Relaxed structures from a DFT study of interstitial H in amorphous In-Ti oxide (In:Ti = 5:1)

They can include metastable forms and reference structures, such as a clean host or a free molecule. Learned potentials proposed many of the starting structures, and made any amorphous part.

A periodic cell (HIn50O95Ti10, charge -1), relaxed in r2SCAN:
156
Lattice="12.6806 0 0 0 12.6806 0 0 0 12.6806" pbc="T T T"
O 9.403 2.238 0
In 0.084 3.148 0.11
O 9.069 9.383 0.126
O 3.284 0.349 0.354
In 4.913 11.397 0.367
In 5.235 1.72 0.501
O 2.159 3.053 0.622
In 11.056 8.593 0.607
O 8.211 12.443 0.748
Ti 12.009 12.261 0.802
O 12.154 1.381 1.009
Ti 3.843 8.056 1.023
O 0.054 7.106 1.126
In 7.595 4.415 1.166
O 5.437 4.978 1.172
O 7.146 2.36 1.314
Ti 8.701 1.358 1.42
In 11.03 5.798 1.416
O 2.717 6.269 1.458
O 4.561 9.69 1.46
O 5.657 0.036 1.744
O 7.441 7.295 1.714
O 0.943 12.039 1.734
O 12.358 4.209 1.82
O 11.578 10.282 1.785
O 9.521 4.535 1.907
In 2.141 1.213 1.98
O 10.42 12.653 2.045
In 3.564 4.391 2.054
O 4.197 2.373 2.26
O 2.255 8.907 2.404
O 10.397 7.521 2.484
In 6.012 6.295 2.891
In 1.342 7.071 2.916
In 0.743 10.307 2.925
O 4.458 7.612 3.049
O 8.029 10.228 2.953
In 11.385 1.443 3.249
O 9.287 1.969 3.224
In 10.107 10.883 3.183
O 7.278 4.623 3.333
In 8.511 8.102 3.278
O 0.65 2.058 3.354
In 5.069 0.772 3.55
Ti 0.263 4.014 3.604
O 2.136 4.12 3.57
In 3.93 9.566 3.591
O 12.541 5.84 3.834
O 5.168 11.156 3.94
O 2.961 0.777 3.992
In 9.303 4.238 3.996
O 4.613 5.026 3.978
Ti 6.956 11.171 4.135
O 12.123 11.669 4.052
O 0.219 8.647 4.196
O 7.113 0.298 4.282
O 11.267 3.471 4.42
O 9.918 9.098 4.504
In 11.252 7.41 4.576
O 2.209 10.548 4.574
O 7.084 7.298 4.656
In 6.158 3.825 4.939
O 2.107 6.855 4.995
In 2.872 2.797 5.063
O 9.66 6.047 5.075
O 9.545 11.815 5.05
In 8.793 1.158 5.232
O 5.12 2.034 5.259
In 4.173 6.627 5.417
O 11.119 1.127 5.574
O 8.133 3.227 5.558
In 1.704 8.823 5.737
O 3.987 8.773 5.687
O 7.082 10.315 5.74
Ti 11.678 11.99 5.719
In 2.559 12.255 5.696
O 0.865 3.753 5.785
In 9.173 9.994 6.235
H 3.682 3.881 6.347
O 5.83 5.477 6.273
In 11.801 2.836 6.526
In 1.128 5.678 6.501
Ti 7.343 6.849 6.46
O 11.984 6.909 6.622
O 11.274 10.445 6.607
O 0.664 12.098 6.624
O 2.764 1.433 6.679
O 4.363 11.754 6.684
In 5.359 9.906 6.917
O 8.852 7.98 7.086
In 10.099 6.015 7.198
In 5.068 0.967 7.293
O 8.804 1.327 7.301
O 3.153 6.05 7.32
O 6.109 7.843 7.298
O 8.081 5.442 7.575
O 10.557 4.001 7.706
O 1.108 8.904 7.689
In 8.214 3.307 7.808
O 5.993 2.914 7.942
In 4.767 4.628 7.961
In 0.099 10.672 8.129
O 8.844 10.611 8.157
O 0.102 2.44 8.434
In 2.243 2.148 8.532
O 0.575 5.585 8.586
O 6.574 0.212 8.749
In 12.402 7.603 8.844
In 8.761 12.588 8.802
O 5.846 9.893 8.945
In 9.301 8.848 9.109
O 4.032 1.192 9.153
O 3.034 3.985 9.187
O 10.357 6.916 9.182
O 11.626 11.96 9.252
In 2.656 6.221 9.416
In 5.825 7.836 9.417
O 3.764 8.028 9.46
O 11.398 9.407 9.495
In 12.02 4.234 9.644
O 5.491 5.759 9.609
O 9.981 1.255 9.88
In 12.177 1.042 10.046
In 5.878 1.955 10.016
O 7.85 2.826 9.988
O 1.288 10.826 10.007
In 6.057 11.432 10.267
O 10.019 4.402 10.398
O 1.199 7.531 10.35
O 7.82 7.915 10.425
O 1.666 1.665 10.56
In 2.597 9.284 10.556
O 8.286 11.523 10.565
Ti 9.48 2.662 10.888
In 9.098 6.174 10.886
Ti 12.004 10.729 10.917
O 11.621 2.682 11.122
O 3.895 10.975 11.134
In 2.387 12.469 11.215
In 2.759 3.51 11.299
O 0.659 4.694 11.407
O 3.209 5.593 11.43
O 5.796 0.46 11.536
O 4.9 3.18 11.579
In 5.356 5.432 11.73
O 0.228 12.336 11.758
O 7.498 5.36 11.988
O 12.468 9.446 11.984
O 10.629 11.462 12.082
O 6.643 10.4 12.18
In 1.408 6.57 12.292
O 10.436 6.783 12.328
Ti 8.714 11.158 12.26
O 5.245 7.528 12.484
O 2.614 8.411 12.455
In 7.167 8.409 12.637

A periodic cell (HIn50O95Ti10, charge -1), relaxed in HSE06:
156
Lattice="12.6806 0 0 0 12.6806 0 0 0 12.6806" pbc="T T T"
In 0.078 3.138 0.12
O 9.061 9.405 0.104
O 3.272 0.332 0.379
In 4.916 11.423 0.357
In 5.238 1.733 0.494
O 2.138 3.007 0.596
In 11.034 8.588 0.617
O 8.235 12.453 0.748
Ti 11.995 12.266 0.818
O 12.112 1.372 0.984
Ti 3.862 8.077 1.021
O 0.044 7.09 1.119
In 7.583 4.42 1.174
O 5.443 4.998 1.184
O 7.165 2.366 1.282
Ti 8.707 1.369 1.389
In 11.022 5.798 1.427
O 4.505 9.726 1.418
O 2.705 6.252 1.471
O 5.649 0.064 1.736
O 7.432 7.35 1.737
O 12.345 4.205 1.819
O 11.573 10.265 1.797
O 0.91 12.053 1.757
O 9.502 4.55 1.916
In 2.144 1.217 1.986
In 3.585 4.414 2.089
O 10.441 12.637 2.071
O 4.207 2.397 2.243
O 2.245 8.906 2.418
O 10.391 7.517 2.495
In 6.023 6.321 2.906
In 1.338 7.073 2.906
In 0.74 10.302 2.926
O 4.484 7.651 2.95
O 8.05 10.237 2.987
In 11.373 1.457 3.244
O 9.278 1.955 3.199
In 10.126 10.876 3.208
O 0.634 2.059 3.325
O 7.263 4.632 3.34
In 8.52 8.112 3.301
In 5.074 0.787 3.541
Ti 0.262 4.01 3.595
O 2.138 4.085 3.566
In 3.926 9.559 3.582
O 12.562 5.831 3.817
O 5.191 11.123 3.9
O 2.977 0.78 3.985
In 9.296 4.242 3.994
O 4.617 5.085 4
Ti 6.956 11.164 4.143
O 12.125 11.618 4.085
O 0.224 8.634 4.196
O 7.09 0.283 4.304
O 11.267 3.465 4.388
O 9.927 9.091 4.529
In 11.263 7.398 4.574
O 2.223 10.541 4.58
O 7.106 7.288 4.676
In 6.153 3.855 4.959
O 2.108 6.856 5.015
In 2.864 2.796 5.072
O 9.693 6.032 5.068
O 9.553 11.822 5.056
In 8.784 1.151 5.21
O 5.122 2.057 5.246
O 8.129 3.219 5.53
In 4.152 6.611 5.489
O 11.149 1.127 5.568
In 1.702 8.823 5.725
O 4.004 8.759 5.676
O 7.081 10.323 5.746
Ti 11.686 11.99 5.728
In 2.564 12.257 5.689
O 0.839 3.776 5.771
In 9.171 10.006 6.246
H 3.672 3.884 6.346
O 5.816 5.488 6.304
In 11.803 2.84 6.521
In 1.117 5.68 6.514
Ti 7.345 6.861 6.477
O 11.98 6.892 6.618
O 11.249 10.489 6.642
O 0.675 12.058 6.617
O 2.709 1.434 6.658
O 4.386 11.78 6.65
In 5.36 9.919 6.911
O 8.847 7.981 7.083
In 10.106 6.006 7.191
In 5.107 0.985 7.267
O 8.779 1.31 7.273
O 6.121 7.855 7.311
O 3.14 6.026 7.351
O 8.089 5.443 7.533
O 10.524 3.981 7.667
O 1.082 8.895 7.662
In 8.236 3.301 7.777
O 6.033 2.94 7.919
In 4.784 4.623 8.002
In 0.1 10.658 8.136
O 8.837 10.601 8.176
O 0.112 2.463 8.434
In 2.26 2.155 8.52
O 0.552 5.584 8.591
O 6.578 0.214 8.748
In 8.751 12.591 8.791
In 12.402 7.601 8.858
O 5.795 9.907 8.946
O 4.087 1.277 9.076
In 9.307 8.828 9.1
O 3.029 3.987 9.204
O 10.356 6.909 9.175
O 11.673 11.955 9.278
In 2.651 6.212 9.438
In 5.819 7.848 9.417
O 3.762 8.01 9.492
O 11.392 9.4 9.488
O 5.496 5.772 9.626
In 12.042 4.229 9.665
O 10.001 1.263 9.836
In 12.202 1.044 10.03
In 5.9 1.96 10.006
O 7.874 2.814 9.968
O 1.272 10.77 10.035
In 6.064 11.438 10.265
O 10.037 4.397 10.397
O 1.197 7.506 10.356
O 7.822 7.909 10.414
O 1.697 1.602 10.518
In 2.605 9.265 10.585
O 8.284 11.566 10.579
Ti 9.5 2.651 10.855
In 9.098 6.163 10.898
Ti 12.013 10.718 10.924
O 11.641 2.668 11.115
O 3.869 10.983 11.144
In 2.766 3.494 11.306
In 2.342 12.429 11.28
O 0.667 4.678 11.419
O 3.215 5.572 11.441
O 5.767 0.467 11.52
O 4.906 3.177 11.575
In 5.356 5.445 11.744
O 0.227 12.305 11.781
O 7.495 5.357 11.998
O 12.417 9.428 11.978
O 10.627 11.469 12.085
O 6.638 10.418 12.173
In 1.415 6.552 12.307
Ti 8.732 11.178 12.251
O 10.401 6.78 12.356
O 5.256 7.545 12.491
O 2.604 8.379 12.465
O 9.396 2.221 12.636
In 7.165 8.437 12.647

A periodic cell (HIn50O95Ti10, charge -1), relaxed in r2SCAN:
156
Lattice="12.6806 0 0 0 12.6806 0 0 0 12.6806" pbc="T T T"
O 9.387 2.233 0.038
O 3.293 0.314 0.12
In 0.083 3.164 0.117
In 5.206 1.604 0.448
O 8.948 9.392 0.381
In 4.814 11.206 0.389
O 2.167 3.136 0.577
In 10.967 8.621 0.59
Ti 3.709 8.031 0.811
Ti 12.094 12.162 0.755
O 8.204 12.399 0.918
O 12.588 1.313 1.101
O 0.079 7.005 1.117
In 7.484 4.33 1.231
O 5.365 4.998 1.277
O 2.87 6.38 1.273
O 7.093 2.28 1.364
Ti 8.713 1.345 1.482
In 10.952 5.825 1.466
O 4.679 9.467 1.56
O 1.078 11.831 1.619
O 7.331 7.34 1.738
O 5.539 12.583 1.694
In 2.104 1.092 1.758
O 11.995 4.008 1.83
O 11.604 10.288 1.768
O 10.556 0.09 2.033
In 3.506 4.302 2.036
O 9.314 4.753 2.06
O 4.09 2.234 2.156
O 2.329 8.762 2.392
O 10.385 7.602 2.474
In 1.396 6.933 2.932
In 0.796 10.221 2.893
In 6.038 6.323 2.964
O 8.074 10.279 2.969
O 1.796 4.766 3.124
In 11.504 1.547 3.231
O 9.334 2.024 3.216
In 8.511 8.2 3.199
In 10.154 10.964 3.163
O 0.838 2.267 3.43
O 7.047 4.564 3.427
In 5.039 0.674 3.512
Ti 0.107 4.161 3.539
O 4.393 7.279 3.584
In 3.968 9.416 3.628
O 12.292 5.923 3.763
O 2.925 0.667 3.903
O 5.175 11.072 3.97
O 12.215 11.671 4.013
O 7.231 0.258 4.07
In 9.197 4.292 4.088
Ti 6.971 11.159 4.14
O 0.222 8.621 4.163
O 4.061 4.113 4.278
O 11.194 3.545 4.482
O 9.902 9.152 4.525
O 2.242 10.521 4.514
O 7.15 7.354 4.634
In 11.188 7.486 4.616
In 2.599 2.693 4.754
In 6.018 3.611 4.988
O 2.061 6.881 5.096
O 9.64 11.848 5.06
In 8.816 1.148 5.186
O 9.563 6.093 5.178
O 5.33 1.686 5.331
O 11.226 1.162 5.483
O 8.086 3.183 5.564
In 4.167 6.736 5.63
O 0.901 3.809 5.674
In 1.653 8.877 5.726
Ti 11.754 12.004 5.675
In 2.602 12.242 5.667
O 3.933 8.857 5.794
O 7.133 10.396 5.801
O 5.769 5.391 6.148
In 9.232 10.039 6.291
Ti 7.413 6.858 6.417
In 11.808 2.866 6.5
In 1.093 5.689 6.499
O 2.854 1.61 6.569
O 11.949 6.915 6.638
O 11.374 10.474 6.575
O 0.737 12.166 6.614
O 4.296 11.708 6.759
In 5.389 9.906 6.928
O 8.798 8.005 7.145
O 6.045 7.738 7.23
In 5.079 0.891 7.291
O 8.876 1.31 7.269
O 3.205 5.809 7.298
In 10.068 6.042 7.276
O 8.028 5.408 7.562
O 10.568 4.019 7.72
O 1.189 8.891 7.694
In 8.257 3.275 7.786
O 5.947 2.885 7.942
In 4.929 4.684 8.029
O 8.9 10.645 8.21
In 0.229 10.726 8.155
In 2.219 2.175 8.449
O 0.092 2.445 8.397
O 0.6 5.554 8.569
O 6.564 0.217 8.714
In 12.429 7.599 8.785
In 8.768 12.618 8.822
O 5.973 9.858 8.919
O 3.943 1.066 9.183
O 3.133 3.926 9.154
O 10.353 6.922 9.234
O 3.793 7.982 9.322
In 9.374 8.91 9.254
O 11.566 9.413 9.26
O 11.631 11.926 9.283
In 2.662 6.189 9.367
In 5.867 7.823 9.405
In 12.001 4.205 9.643
O 5.589 5.755 9.658
O 1.739 11.092 9.658
O 10.037 1.274 9.863
O 7.885 2.804 9.935
In 5.906 1.971 9.991
In 12.25 0.99 10.103
O 1.24 7.549 10.285
In 2.634 9.346 10.317
In 6.125 11.406 10.268
O 10.017 4.382 10.437
O 1.657 1.687 10.512
O 7.78 7.854 10.49
O 8.223 11.76 10.674
H 9.834 9.79 10.846
In 2.853 12.585 10.759
Ti 9.499 2.633 10.908
In 9.046 6.136 10.923
Ti 11.525 10.679 10.881
O 4.094 10.864 11.075
O 11.628 2.645 11.152
In 2.757 3.505 11.255
O 5.775 0.49 11.447
O 0.619 4.705 11.376
O 3.185 5.595 11.358
O 4.903 3.185 11.571
O 0.022 12.21 11.694
In 5.332 5.415 11.764
O 12.281 9.44 11.846
O 7.459 5.267 12.05
In 1.363 6.601 12.207
O 6.636 10.384 12.198
O 5.198 7.517 12.339
O 2.57 8.603 12.3
O 10.471 11.498 12.293
O 10.364 6.78 12.369
Ti 8.609 11.148 12.351
In 7.117 8.38 12.626

A periodic cell (HIn50O95Ti10, charge -1), relaxed in HSE06:
156
Lattice="12.6806 0 0 0 12.6806 0 0 0 12.6806" pbc="T T T"
O 9.383 2.225 -0.001
O 3.295 0.293 0.102
In 0.092 3.164 0.116
In 5.213 1.595 0.437
O 8.934 9.407 0.357
In 4.815 11.207 0.396
O 2.173 3.138 0.554
In 10.935 8.63 0.597
Ti 3.695 8.034 0.809
Ti 12.106 12.165 0.771
O 8.231 12.414 0.92
O 12.634 1.309 1.08
O 0.082 6.977 1.112
In 7.473 4.334 1.236
O 7.109 2.285 1.334
O 5.36 4.999 1.286
O 2.885 6.392 1.278
Ti 8.72 1.36 1.454
In 10.94 5.83 1.472
O 4.637 9.477 1.553
O 1.065 11.826 1.639
In 2.112 1.081 1.722
O 5.526 12.591 1.695
O 11.997 4.023 1.813
O 7.31 7.399 1.765
O 11.599 10.285 1.777
O 10.607 0.099 2.042
In 3.507 4.282 2.038
O 4.077 2.212 2.121
O 9.302 4.754 2.068
O 2.323 8.745 2.405
O 10.374 7.605 2.475
In 1.391 6.924 2.927
In 0.792 10.208 2.898
In 6.041 6.338 2.964
O 8.105 10.292 2.993
O 1.782 4.767 3.094
O 9.318 1.992 3.2
In 8.518 8.213 3.219
In 10.176 10.975 3.181
In 11.494 1.558 3.259
O 0.82 2.283 3.434
O 7.031 4.576 3.429
In 5.025 0.674 3.513
Ti 0.105 4.168 3.515
O 4.431 7.296 3.643
In 3.96 9.407 3.631
O 12.29 5.918 3.76
O 2.922 0.665 3.902
O 5.189 11.043 3.945
O 12.21 11.622 4.047
O 7.205 0.235 4.098
In 9.191 4.298 4.092
Ti 6.968 11.149 4.138
O 4.04 4.045 4.237
O 0.226 8.607 4.166
O 11.189 3.527 4.447
O 9.915 9.148 4.546
O 2.245 10.51 4.511
O 7.187 7.331 4.646
In 11.193 7.478 4.62
In 2.567 2.678 4.753
In 5.995 3.62 4.976
O 2.074 6.885 5.111
O 9.65 11.865 5.061
In 8.79 1.142 5.174
O 9.595 6.077 5.181
O 5.336 1.69 5.331
O 11.267 1.16 5.495
O 8.075 3.176 5.54
O 0.886 3.836 5.667
In 4.178 6.783 5.685
In 1.65 8.876 5.719
Ti 11.761 12.001 5.69
In 2.604 12.236 5.659
O 3.929 8.886 5.819
O 7.132 10.394 5.793
O 5.727 5.373 6.152
In 9.232 10.052 6.293
Ti 7.428 6.867 6.421
In 11.816 2.88 6.49
In 1.096 5.701 6.507
O 2.823 1.612 6.562
O 11.946 6.907 6.642
O 11.348 10.518 6.617
O 0.752 12.125 6.607
O 4.312 11.732 6.729
In 5.394 9.931 6.926
O 8.781 8.003 7.133
O 6.042 7.73 7.217
In 5.082 0.901 7.289
O 8.839 1.302 7.253
O 3.2 5.827 7.324
In 10.075 6.034 7.277
O 8.032 5.403 7.522
O 10.56 4.011 7.694
O 1.162 8.891 7.671
In 8.252 3.271 7.76
O 5.94 2.892 7.958
In 4.922 4.687 8.042
O 8.897 10.643 8.214
In 0.242 10.722 8.173
In 2.222 2.178 8.446
O 0.1 2.461 8.396
O 0.587 5.563 8.57
O 6.557 0.215 8.717
In 12.428 7.606 8.789
In 8.749 12.622 8.819
O 5.952 9.861 8.914
O 3.947 1.07 9.165
O 3.125 3.924 9.154
O 10.341 6.937 9.223
In 9.386 8.918 9.261
O 11.575 9.415 9.277
O 11.677 11.921 9.315
In 2.657 6.196 9.379
In 5.872 7.823 9.383
O 3.801 7.974 9.355
In 12.019 4.197 9.644
O 5.587 5.763 9.66
O 1.778 11.076 9.656
O 10.041 1.266 9.85
O 7.908 2.8 9.912
In 5.924 1.976 9.987
In 12.267 0.986 10.119
O 1.24 7.542 10.287
In 2.656 9.343 10.335
In 6.13 11.403 10.273
O 10.03 4.385 10.431
O 1.671 1.666 10.494
O 7.776 7.849 10.488
O 8.219 11.76 10.678
In 2.885 12.581 10.737
H 9.825 9.805 10.845
Ti 9.517 2.628 10.88
In 9.048 6.133 10.933
Ti 11.517 10.682 10.899
O 11.637 2.641 11.146
O 4.114 10.867 11.081
In 2.77 3.501 11.247
O 5.773 0.502 11.431
O 0.622 4.696 11.374
O 3.185 5.587 11.356
O 4.91 3.185 11.562
O 0.005 12.192 11.715
In 5.331 5.427 11.769
O 12.24 9.439 11.855
O 7.454 5.28 12.065
In 1.362 6.588 12.207
O 6.637 10.398 12.21
O 2.566 8.593 12.299
Ti 8.612 11.16 12.35
O 10.46 11.498 12.3
O 10.339 6.784 12.39
O 5.196 7.515 12.37
In 7.106 8.393 12.628
